Calculated properties

titanium (Ti) (P6₃/mmc, No. 194), free-standing 0.23 nm thick (0001) film, 1 atomic layer, 300 K, current along [1-100] by RPBE on rescaled r2SCAN geometries (remark: not checked against measurements) -> ballistic conductance per unit width 5.16 G₀/nm, Sharvin conductance per unit area 1.71 ×10¹⁵ S/m², conductance per unit cross section relative to bulk in the ballistic limit 2.84, σ/σ_bulk (same constant τ) 4.07, G↑/(G↑ + G↓) in the ballistic limit (↑ = majority spin) 78 %
Al3Ti (I4/mmm), free-standing 0.91 nm thick (112) film, D022 structure, 4 atomic layers, 300 K, current along [1-10] by r2SCAN (remark: not checked against measurements; magnetic here, unlike the bulk, perhaps spuriously; functionals differ widely on its moments) -> ballistic conductance per unit width 4.46 G₀/nm, Sharvin conductance per unit area 0.378 ×10¹⁵ S/m², conductance per unit cross section relative to bulk in the ballistic limit 0.766, σ/σ_bulk (same constant τ) 0.456, G↑/(G↑ + G↓) in the ballistic limit (↑ = majority spin) 49 %
tantalum monocarbide (TaC) (Fm-3m, No. 225), free-standing 0.67 nm thick (100) film, 3 atomic layers, 300 K, current along [011] by r2SCAN (remark: not checked against measurements) -> G_ball/W (ΔE_F = -0.2 eV) 8.02 G₀/nm, G_ball/W (ΔE_F = -0.1 eV) 8.34 G₀/nm, G_ball/W (ΔE_F = +0.1 eV) 8.84 G₀/nm, G_ball/W (ΔE_F = +0.2 eV) 9.05 G₀/nm
Ru2Al3 (I4/mmm), free-standing 1.86 nm thick (101) film, 31 atomic layers, both faces Al-terminated and cut 0.58 Å above the next Al layer, 300 K, current along [010] by PBEsol + non-self-consistent spin-orbit coupling on rescaled r2SCAN geometries (remark: not checked against measurements) -> ballistic conductance per unit width 12.5 G₀/nm, Sharvin conductance per unit area 0.520 ×10¹⁵ S/m², conductance per unit cross section relative to bulk in the ballistic limit 1.06, σ/σ_bulk (same constant τ) 0.716
osmium monosilicide (OsSi) (Pm-3m, No. 221), free-standing 0.83 nm thick (110) film, 4 atomic layers, 300 K, current along [1-10] by PBEsol on rescaled r2SCAN geometries (remark: not checked against measurements) -> ballistic conductance per unit width 6.79 G₀/nm, Sharvin conductance per unit area 0.633 ×10¹⁵ S/m², conductance per unit cross section relative to bulk in the ballistic limit 1.35, σ/σ_bulk (same constant τ) 0.761
TiN (Fm-3m), free-standing 1.06 nm thick (100) film, 5 atomic layers, with 5.6 N atoms/nm² adsorbed in an ordered layer on the top face, 300 K, current along [001] by PBEsol on rescaled r2SCAN geometries (remark: not checked against measurements) -> ballistic conductance per unit width 13.6 G₀/nm, Sharvin conductance per unit area 1.00 ×10¹⁵ S/m², conductance per unit cross section relative to bulk in the ballistic limit 0.883, σ/σ_bulk (same constant τ) 0.715, ballistic conductance ratio G/G_clean (same crystallographic direction) 0.837
molybdenum phosphide (MoP) (P-6m2, No. 187), free-standing 1.13 nm thick (11-20) film, 7 atomic layers, with 5.6 N atoms/nm² adsorbed in an ordered layer on the top face, 300 K, current along [1-100] by r2SCAN (remark: not checked against measurements; magnetic here, unlike the bulk, perhaps spuriously; functionals differ widely on its moments) -> G_ball/W (ΔE_F = -0.2 eV) 4.44 G₀/nm, G_ball/W (ΔE_F = -0.1 eV) 3.85 G₀/nm, G_ball/W (ΔE_F = +0.1 eV) 3.71 G₀/nm, G_ball/W (ΔE_F = +0.2 eV) 3.94 G₀/nm
cobalt (Co) (Fm-3m, No. 225), free-standing 1.1 nm thick (110) film, 9 atomic layers, 300 K, current along [001] by RPBE on rescaled PBEsol geometries (remark: not checked against measurements; a lower magnetic state may have been missed) -> G_ball/W (ΔE_F = -0.2 eV) 17.3 G₀/nm, G_ball/W (ΔE_F = -0.1 eV) 18.8 G₀/nm, G_ball/W (ΔE_F = +0.1 eV) 19.2 G₀/nm, G_ball/W (ΔE_F = +0.2 eV) 18.9 G₀/nm
rhenium (Re) (P6₃/mmc, No. 194), free-standing 1.91 nm thick (10-10) film, 16 atomic layers, both faces Re-terminated and cut 0.80 Å above the next layer, 300 K, current along [0001] by r2SCAN (remark: not checked against measurements) -> ballistic conductance per unit width 25.8 G₀/nm, Sharvin conductance per unit area 1.04 ×10¹⁵ S/m², conductance per unit cross section relative to bulk in the ballistic limit 0.691, σ/σ_bulk (same constant τ) 0.480
Al₃Pt₂ (P-3m1, No. 164), free-standing 0.21 nm thick (01-12) film, 3 atomic layers, 300 K, current along [2-1-10] by r2SCAN (remark: not checked against measurements) -> G_ball/W (ΔE_F = -0.2 eV) 3.37 G₀/nm, G_ball/W (ΔE_F = -0.1 eV) 3.52 G₀/nm, G_ball/W (ΔE_F = +0.1 eV) 3.86 G₀/nm, G_ball/W (ΔE_F = +0.2 eV) 4.10 G₀/nm
ditantalum nitride (Ta₂N) (P-3m1, No. 164), free-standing 1.47 nm thick (0001) film, 9 atomic layers, both faces Ta-terminated and cut 1.26 Å above the next N layer, 300 K, current along [1-100] by PBEsol on rescaled r2SCAN geometries (remark: not checked against measurements) -> ballistic conductance per unit width 10.2 G₀/nm, Sharvin conductance per unit area 0.543 ×10¹⁵ S/m², conductance per unit cross section relative to bulk in the ballistic limit 0.778, σ/σ_bulk (same constant τ) 0.570
tantalum arsenide (TaAs) (I4₁md, No. 109), free-standing 2.34 nm thick (001) film, 16 atomic layers, unlike faces with the top one Ta-terminated, 300 K, current along the more conductive in-plane <100> axis by PBEsol on rescaled r2SCAN geometries (remark: not checked against measurements; a lower magnetic state may have been missed; the relaxation wasn't fully converged) -> ballistic conductance per unit width 8.68 G₀/nm, Sharvin conductance per unit area 0.289 ×10¹⁵ S/m², conductance per unit cross section relative to bulk in the ballistic limit 7.12, σ/σ_bulk (same constant τ) 5.12, G↑/(G↑ + G↓) in the ballistic limit (↑ = majority spin) 53 %
titanium disilicide (TiSi₂) (Cmcm, No. 63), free-standing 1.14 nm thick (110) film, 20 atomic layers, both faces Si-terminated and cut 0.40 Å above the next Si layer, 300 K, current along [1-10] by RPBE on rescaled r2SCAN geometries (remark: not checked against measurements) -> G_ball/W (ΔE_F = -0.2 eV) 3.22 G₀/nm, G_ball/W (ΔE_F = -0.1 eV) 2.80 G₀/nm, G_ball/W (ΔE_F = +0.1 eV) 3.87 G₀/nm, G_ball/W (ΔE_F = +0.2 eV) 3.25 G₀/nm
ScAl (Pm-3m), free-standing 3.02 nm thick (111) film, 31 atomic layers, both faces Al-terminated, 300 K, current along [10-1] by PBEsol on rescaled r2SCAN geometries (remark: not checked against measurements) -> ballistic conductance per unit width 9.49 G₀/nm, Sharvin conductance per unit area 0.246 ×10¹⁵ S/m², conductance per unit cross section relative to bulk in the ballistic limit 0.644, σ/σ_bulk (same constant τ) 0.432
niobium metal (Nb) (Im-3m, No. 229), free-standing 1.17 nm thick (110) film, 5 atomic layers, with 6.4 F atoms/nm² adsorbed in an ordered layer on the top face, 300 K, current along [001] by PBEsol on rescaled r2SCAN geometries (remark: not checked against measurements) -> G_ball/W (ΔE_F = -0.2 eV) 23.2 G₀/nm, G_ball/W (ΔE_F = -0.1 eV) 21.9 G₀/nm, G_ball/W (ΔE_F = +0.1 eV) 20.4 G₀/nm, G_ball/W (ΔE_F = +0.2 eV) 19.1 G₀/nm
Al₃Pd₂ (P-3m1, No. 164), free-standing 0.8 nm thick (10-10) film, 7 atomic layers, both faces Al-terminated, 300 K, current along [1-210] by RPBE on rescaled r2SCAN geometries (remark: not checked against measurements) -> G_ball/W (ΔE_F = -0.2 eV) 4.83 G₀/nm, G_ball/W (ΔE_F = -0.1 eV) 4.59 G₀/nm, G_ball/W (ΔE_F = +0.1 eV) 5.73 G₀/nm, G_ball/W (ΔE_F = +0.2 eV) 6.97 G₀/nm
WC (P-6m2), free-standing 0.71 nm thick (0001) film, 5 atomic layers, both faces W-terminated, with 6.8 H atoms/nm² adsorbed in an ordered layer on the top face, 300 K, current along [1-100] by PBEsol on rescaled r2SCAN geometries (remark: not checked against measurements) -> ballistic conductance per unit width 6.51 G₀/nm, Sharvin conductance per unit area 0.713 ×10¹⁵ S/m², conductance per unit cross section relative to bulk in the ballistic limit 2.35, σ/σ_bulk (same constant τ) 1.85, ballistic conductance ratio G/G_clean (same crystallographic direction) 1.14
cobalt disilicide (CoSi₂) (Fm-3m, No. 225), free-standing 1.13 nm thick (110) film, 6 atomic layers, with 5 N atoms/nm² adsorbed in an ordered layer on the top face, 300 K, current along [1-10] by RPBE on rescaled r2SCAN geometries (remark: not checked against measurements) -> ballistic conductance per unit width 7.11 G₀/nm, Sharvin conductance per unit area 0.482 ×10¹⁵ S/m², conductance per unit cross section relative to bulk in the ballistic limit 0.616, σ/σ_bulk (same constant τ) 0.365, ballistic conductance ratio G/G_clean (same crystallographic direction) 0.762
tantalum mononitride (TaN) (Fm-3m, No. 225), free-standing 1.76 nm thick (100) film, 8 atomic layers, 300 K, current along [011] by RPBE on rescaled r2SCAN geometries (remark: not checked against measurements) -> ballistic conductance per unit width 27.0 G₀/nm, Sharvin conductance per unit area 1.18 ×10¹⁵ S/m², conductance per unit cross section relative to bulk in the ballistic limit 0.730, σ/σ_bulk (same constant τ) 0.577
Au (Fm-3m), free-standing 1.19 nm thick (111) film, 5 atomic layers, with 6.8 H atoms/nm² adsorbed in an ordered layer on the top face, 300 K, current along [1-21] by PBEsol + non-self-consistent spin-orbit coupling on rescaled r2SCAN geometries (remark: not checked against measurements) -> ballistic conductance per unit width 10.4 G₀/nm, Sharvin conductance per unit area 0.681 ×10¹⁵ S/m², conductance per unit cross section relative to bulk in the ballistic limit 0.770, σ/σ_bulk (same constant τ) 0.595, ballistic conductance ratio G/G_clean (same crystallographic direction) 0.775
tantalum phosphide (TaP) (I4₁md, No. 109), free-standing 1.14 nm thick (001) film, 8 atomic layers, unlike faces with the top one Ta-terminated, with 9 O atoms/nm² adsorbed in an ordered layer on the top face, 300 K, current along the more conductive in-plane <100> axis by r2SCAN (remark: not checked against measurements) -> G_ball/W (ΔE_F = -0.2 eV) 5.38 G₀/nm, G_ball/W (ΔE_F = -0.1 eV) 4.92 G₀/nm, G_ball/W (ΔE_F = +0.1 eV) 3.73 G₀/nm, G_ball/W (ΔE_F = +0.2 eV) 3.56 G₀/nm
zirconium disilicide (ZrSi₂) (Cmcm, No. 63), free-standing 1.91 nm thick (110) film, 32 atomic layers, both faces Si-terminated and cut 0.37 Å above the next Si layer, 300 K, current along [1-10] by r2SCAN (remark: not checked against measurements) -> G_ball/W (ΔE_F = -0.2 eV) 3.38 G₀/nm, G_ball/W (ΔE_F = -0.1 eV) 3.94 G₀/nm, G_ball/W (ΔE_F = +0.1 eV) 3.23 G₀/nm, G_ball/W (ΔE_F = +0.2 eV) 3.48 G₀/nm
dimolybdenum nitride (Mo₂N) (I4₁/amd, No. 141), free-standing 1.19 nm thick (001) film, 18 atomic layers, 300 K, current along the less conductive in-plane <100> axis by RPBE on rescaled r2SCAN geometries (remark: not checked against measurements) -> G_ball/W (ΔE_F = -0.2 eV) 8.61 G₀/nm, G_ball/W (ΔE_F = -0.1 eV) 8.05 G₀/nm, G_ball/W (ΔE_F = +0.1 eV) 5.75 G₀/nm, G_ball/W (ΔE_F = +0.2 eV) 6.84 G₀/nm
zirconium trialuminide (Al₃Zr) (I4/mmm, No. 139), free-standing 0.71 nm thick (110) film, D023 structure, 5 atomic layers, both faces Al-terminated, 300 K, current along [1-10] by r2SCAN (remark: not checked against measurements) -> G_ball/W (ΔE_F = -0.2 eV) 5.04 G₀/nm, G_ball/W (ΔE_F = -0.1 eV) 4.72 G₀/nm, G_ball/W (ΔE_F = +0.1 eV) 3.25 G₀/nm, G_ball/W (ΔE_F = +0.2 eV) 2.71 G₀/nm